Calculated properties

hafnium diboride (space group P6/mmm), AlB<sub>2</sub>-type, uniaxial tension along [2-1-10], other stress components relaxed by r2SCAN → ρv² of the slowest elastic wave at 7.5% elongation 153.4 GPa, ρv² of the slowest elastic wave at 10% elongation 74.6 GPa
excess hydrogen atom in a-Ta<sub>75</sub>Si<sub>25</sub>, mean across models, saddle point controlling the easiest unbounded migration path by r2SCAN (remark: a learned potential made the glass) → distance from H to the nearest host atom 1.84 Å, CN of H 3
(101) surface of α-cristobalite SiO<sub>2</sub> with 4.9 Q³ silanols/nm², band of the Ru-C stretch of CH bonded to two C and Ru (one mode per cell) at the reacting site before the step O-Ru(C5H5)* + HCOOH → O-Ru(O2CH)* + CpH (earlier: RuCp2 binds at O-H and loses Cp as CpH), simulation cell of 1.6 nm² by r²SCAN+rVV10 → d<sub>avg</sub> of the bonds involved in the stretching mode 2.085 Å, longitudinal Cartesian force constant between the bonded atoms 9.7 eV/Å²
bare m-ZrO<sub>2</sub>(-111), band of the Hf-O stretch of O bonded to Hf and two Zr (mixed with the skeletal bend at Zr bonded to seven O; one mode per cell) at the reacting site before the step HfCl3* → HfCl2* + Cl* (earlier: HfCl4 dissociates at its bond to Cl), simulation cell of 1.3 nm² by rev-vdW-DF2 (remark: not checked against measurements) → out-of-plane IR intensity per cell 100 km/mol
H<sub>3</sub>PO<sub>4</sub>-induced splitting of SnF<sub>3</sub>-OSn(OH)<sub>3</sub> (SnO<sub>2</sub> model cluster) at its Sn–O bond under aqueous conditions, pathway with the entering group first bound to the metal, at 1 M etchant with 3 more explicit waters by LC-ωPBE-D3(BJ)/SMD//B3LYP-D4 (remark: this method missed its lab check; no saddle was found, so a constrained structure stands in for it; includes the metal's uptake of water; the metal may hold too few waters; forms with a further bridge, which can be much lower, were left out) → ΔG of TS1 for Sn-O bond formation at 25 °C with respect to the separate reactants -116.6 kJ mol⁻¹, Gibbs free energy change ΔG on going from the separated reactants to the second TS (Sn–O scission) at 25 °C -111.4 kJ mol⁻¹
clean Nb(110) surface after uptake of 19.6 S atoms/nm², reaction H2S(g) → S(surface) + H2(g), cell area 0.92 nm² by r²SCAN+rVV10 (remark: this method missed its lab check; a rebuilt layer, which a real surface needn't reach) → mean reaction energy between zero coverage and this coverage -2.51 eV
C at the Σ3 (112)[1-10] symmetric tilt grain boundary of bcc W, areal solute density 1/0.74 nm⁻² by r2SCAN (remark: only its sign was checked against measurements) → solute-induced change in the work of separation per solute atom in the Rice-Wang model, solute staying where cleavage leaves it (negative = embrittling) -0.24 eV, change in work of separation per unit area (solute left in its as-cleaved position) -0.05 J/m2
reaction Sc(Me-amd)Cp2* → ScCp2* + Me-amd* on Al/Sc-terminated Al3Sc(111) precovered with 6.9 CH3 per nm², 2.03 nm² cell, Me-amd: N,N'-dimethylacetamidinate by r²SCAN+rVV10//rev-vdW-DF2 (remark: the same calculation in rev-vdW-DF2 missed its lab check on clean surfaces' barriers; the layer rearranges into a higher form than its reference, and a lower one may exist; DFT didn't follow the whole path; it binds differently on the clean surface; the clean surface's value is doubtful) → transition-state energy relative to that on the clean surface, both referenced to the gas phase 3.03 eV
reaction Al(iPr-amd)I* → Al(iPr-amd)* + I* on Al-terminated NiAl(100), iPr-amd: N,N'-diisopropylacetamidinate by optB88-vdW//rev-vdW-DF2 (remark: this method puts whole depositions too far uphill) → reaction energy at infinite separation of the adsorbed species -0.13 eV
Ag diffusion in bulk hcp Ru by RPBE (remark: the same calculation in r2SCAN missed its lab check) → migration energy of the substitutional silver–ruthenium vacancy complex 2.17 eV
Si(100)-(2×1), with one F on each dimer atom, etch step (*Si)2(*SiF)SiF + Cl2(g) → (*Si)2SiClF + *SiClF (Cl2 breaking the Si-Si dimer bond), 1.18 nm² cell by transition-state theory on r²SCAN+rVV10 (remark: this method missed its lab check on barriers; a lower path may exist; for an etchant aimed at that atom, though a free one may go elsewhere) → log10 of the elementary-step rate per free surface site in s⁻¹ from the gas at p = 1 Torr and T = 25 °C -0.2, log10 of the elementary-step rate per free surface site in s⁻¹ from the gas at p = 1 Torr and T = 250 °C 1.0, log10 of the elementary-step rate per free surface site in s⁻¹ from the gas at p = 1 Torr and T = 600 °C 1.7, log10 of the rate constant in s⁻¹ for reaction from the adsorbed state at 25 °C 6.0, log10 of the rate constant in s⁻¹ for reaction from the adsorbed state at 250 °C 8.4
amorphous In-Ga-Zn oxide (In:Ga:Zn = 2:1:2), Ga atom (bonded to 4 O; 3.54 Å from the defect) at an O vacancy (charge +2; the missing O was bonded to 2 In, 1 Ga and 1 Zn; nearest metals Ga at 1.6 Å, Zn at 1.9 Å, In at 2.5 Å, In at 2.7 Å and In at 3.3 Å) by LAK on r²SCAN geometries (remark: such values missed their lab check; a learned potential made the glass; includes a lasting rearrangement of the glass) → ⁷¹Ga NMR quadrupolar coupling parameter C_Q -22.5 MHz